antiperovskite Sc3AlC (space group Pm-3m), r2SCAN structure by LAK -> ρ₀λ figure of merit in the constant-mean-free-path approximation 149 ×10⁻¹⁶ Ω m²
δ-NbNi$_3$, geometry optimized at the r²SCAN level, axis convention a < c < b by LAK -> resistivity–mean free path product for transport along a, constant-λ approximation 11.9 ×10⁻¹⁶ Ω m², ρ₀λ product along b (constant mean free path approximation) 10.6 ×10⁻¹⁶ Ω m², resistivity–mean free path product for transport along c, constant-λ approximation 24.4 ×10⁻¹⁶ Ω m², resistivity scaling figure of merit ρλ (constant-λ approximation, from orientation-averaged σ) 13.7 ×10⁻¹⁶ Ω m²
filled skutterudite LaOs$_4$P$_{12}$ (space group Im$\bar{3}$, No. 204), at the r2SCAN equilibrium geometry by HSE06 -> ρ₀λ figure of merit in the constant-mean-free-path approximation 44.9 ×10⁻¹⁶ Ω m²
HfGa$_2$ intermetallic (space group I4$_1$/amd, No. 141), at the r2SCAN equilibrium geometry by PBEsol -> resistivity–mean free path product for transport along a, constant-λ approximation 15.4 ×10⁻¹⁶ Ω m², resistivity–mean free path product for transport along c, constant-λ approximation 25.7 ×10⁻¹⁶ Ω m², resistivity scaling figure of merit ρλ (constant-λ approximation, from orientation-averaged σ) 17.8 ×10⁻¹⁶ Ω m²
yttrium copper silicide YCuSi (space group P6$_3$/mmc, No. 194), at the r2SCAN equilibrium geometry by HSE06 -> resistivity–mean free path product for transport along a, constant-λ approximation 26.1 ×10⁻¹⁶ Ω m², resistivity–mean free path product for transport along c, constant-λ approximation 62.0 ×10⁻¹⁶ Ω m², resistivity scaling figure of merit ρλ (constant-λ approximation, from orientation-averaged σ) 32.4 ×10⁻¹⁶ Ω m²
lutetium ruthenium boride LuRu$_3$B$_2$ (space group P6/mmm, No. 191) by TASK (remark: not checked against measurements; the lattice has imaginary phonons at 295 K in one or more functionals) -> resistivity–mean free path product for transport along a, constant-λ approximation 13.3 ×10⁻¹⁶ Ω m², resistivity–mean free path product for transport along c, constant-λ approximation 8.18 ×10⁻¹⁶ Ω m², orientation-averaged ρ₀λ figure of merit in the constant-mean-free-path approximation 11.0 ×10⁻¹⁶ Ω m²
rhenium nitride Re$_2$N (space group P6$_3$/mmc, No. 194), at the r2SCAN equilibrium geometry by HSE06 -> resistivity–mean free path product for transport along a, constant-λ approximation 10.2 ×10⁻¹⁶ Ω m², resistivity–mean free path product for transport along c, constant-λ approximation 14.1 ×10⁻¹⁶ Ω m², resistivity scaling figure of merit ρλ (constant-λ approximation, from orientation-averaged σ) 11.3 ×10⁻¹⁶ Ω m²
Li$_2$PdAl intermetallic (space group F$\bar{4}$3m, No. 216) by HSE06 (remark: not checked against measurements) -> ρ₀λ figure of merit in the constant-mean-free-path approximation 8.18 ×10⁻¹⁶ Ω m²